zinc antimonite [Pnma] / r²SCAN+rVV10 / density: 5.81 g/cm^3 / energy relative to competing phases: 41 meV per atom / E_coh per atom: 4.11 eV atom⁻¹
Cs2MgZn2Te4 [Ibam] / DFT-r2SCAN / bulk modulus K: 19 GPa
gadolinium oxyhydroxide [P21/m] / DFT-r2SCAN / elastic shear modulus: 54 GPa / Young's modulus: 139 GPa
Ag3SbO4 [P4122], (111) surface / DFT-r2SCAN / specific surface energy: 0.73 J m-2
titanium pyroarsenate [C2/c] / DD-r²SCANH with spin-orbit coupling / calculated electronic band gap: 5.67 eV
Rh2PtBi2Sb [P63/mmc] / r²SCAN+rVV10 / bulk modulus K: 136 GPa
Ti3O3N2 [Immm] / DFT-HSE06 / magnetization M: 0.00 Bohr magnetons per atom
WB2S4 [P-6m2] / HSE06+D3 / calculated direct gap Eg^dir: 2.88 eV / density: 5.39 g/cm^3
La2Pd2O5 [P42/m] / DFT-r2SCAN / magnetization M: 0.00 Bohr magnetons per atom
Ca2CO4 [Pnma] / DFT-r2SCAN / bulk modulus K: 121 GPa
Na2Cu(SO4)2 [C2/m] / r²SCAN+U / enthalpy of formation: -1.72 eV atom⁻¹
Ti12GeW2O32 [Fmmm] / r²SCAN+rVV10 / volume: 10.6 Å³/atom
YSc2CdN [P4/mmm] / DFT-r2SCAN / enthalpy of formation: -1.05 eV atom⁻¹
Ni12Zn3GaN3 [R-3m] / DFT-r2SCAN / volume: 10.5 Å³/atom
Hf8Ti24CuC20S16 [R3m] / DFT-r2SCAN / calculated electronic band gap: 0.00 eV
Mg4PoSe3 [R3m] / G0W0 from r²SCAN (with r²SCAN's spin-orbit coupling added) / calculated lowest direct energy gap at the G0W0 level including spin–orbit interaction: 1.56 eV / calculated Eg,dir − Eg (G0W0+SOC): 0.00 eV